| Compound | Symmetry | Functional | Bulk modulus [GPa] |
|---|---|---|---|
| ZnGaGeN3 | Cc, monoclinic | r2SCAN+rVV10 | 192 |